{"formula": "TiW2O6 (210)", "sg": "Pbcn, no. 60", "xc": "r2SCAN", "surface energy σ [J/m2]": 1.18}
{"formula": "CsAgZrS3 (210)", "sg": "P21/m, no. 11", "xc": "r²SCAN+rVV10", "surface energy σ [J/m2]": 0.50}
{"formula": "SnGeSiO6 (110)", "sg": "P42nm, no. 102", "xc": "r2SCAN", "surface energy σ [J/m2]": 1.14}
{"formula": "Mg2WMoN4 (010)", "sg": "Pmmn, no. 59", "xc": "r2SCAN", "surface energy σ [J/m2]": 2.66}
{"formula": "Ca3Ag8BeV16O48 (101)", "sg": "P1, no. 1", "xc": "r2SCAN", "surface energy σ [J/m2]": 0.52}
{"formula": "OsAsSe", "sg": "P21/c", "case": "(11-1) surface", "xc": "r²SCAN+rVV10", "surface energy σ [J/m2]": 1.65}
{"formula": "SmRuGe (001)", "sg": "I4/mmm, no. 139", "xc": "r2SCAN", "surface energy σ [J/m2]": 0.56}
{"formula": "RuSiAsP (111)", "sg": "Pnma, no. 62", "xc": "r2SCAN", "surface energy σ [J/m2]": 1.49}